First-principles data

1. Si(100)-(2×1), with one Br on each dimer atom, one impact of a neutral 50 eV Ar atom, incident along the normal, on a line that passes 0.93 Å from Br 2.1 Å above the top and 0.70 Å from Si at the top, slab at 0 K, at the moment of the greatest force on the projectile: RPBE on r²SCAN geometries (remark: not checked against measurements; one trajectory, not a mean) potential energy (relative to the slab at rest and the projectile far away) 22.67 eV